Compound & Space group & Functional & Result \\
\hline
LiSrTa₂O₆F & Imma, orthorhombic & r2SCAN meta-GGA & electron effective mass 0.85 electron masses \\
ZrPt₂Cu₂ & C2/m, monoclinic & r2SCAN meta-GGA & formation energy -0.6 eV per atom \\